[HSE06] zircon (ZrSiO₄), substitutional N impurity at the O site (N_O), charge +3, spin 1, about C1 symmetry, nucleus: Zr with 8 O at 2.02 to 2.71 Å, 3.68 Å from the atom with the most spin (remark: this charge is never the stable one; a lower, rearranged state exists; the isotropic part is numerically unsure by about 3 MHz; the isotropic part lacks core polarization): isotropic ⁹¹Zr hyperfine coupling a = -1.05 MHz
[PW6B95-D3(BJ)//ωB97X-D3(BJ)] gaseous Ir(CH3O)2F4 (remark: the doublet is spin-contaminated, so the true gap may be twice this; strong spin-orbit coupling is left out): energy of the doublet relative to the quartet = 23.6 kJ/mol
[DD-PBE0 on HSE06 geometries] monoclinic Ga₂O₃, S-vacancy pair (S_O–V_Ga), charge 0, spin 1/2, on the Ga site with 4 O at a mean 1.84 Å and the O site with 3 Ga at a mean 1.87 Å, about C1 symmetry, nucleus: O with 3 Ga at 1.92 to 1.98 Å, 2.4 Å from the atom with the most spin (remark: a lower, rearranged state exists; the sign means little, as η is near 1): quadrupole coupling eQVzz/h of ¹⁷O = -1.19 MHz
[GGA-PBEsol] Si(100)-(2×1), with one H on each dimer atom, band of the Si-H stretch of SiH bonded to three Si (3 modes per cell) at the reacting site before the step Si-H* + CoCp2 → Si-C5H5* + CoH(C5H5), 1.2 nm² cell: harmonic wavenumber (intensity-weighted mean) = 2096 cm-1